Simulation summary

1. Sn2Sb (space group I41/amd), (101) surface: r2SCAN+rVV10 surface energy per unit area 0.54 J/m²
2. V7Fe17Ga4Al4 (space group No. 139): DFT-r2SCAN V/N 12.1 Å³/atom
3. Ti2InP (space group No. 194), spin-orbit: if heavy: phonons alone in r2SCAN, at 300 K phonon contribution to the electrical resistivity at 300 K 33.79 μΩ-cm, r2SCAN electron mean free path at 300 K, including any spin-orbit correction 9.6 nm
4. HfTiB4 (space group P6/mmm): r2SCAN, from the Fermi surface mean free-carrier plasma frequency ω_pl 4.18 eV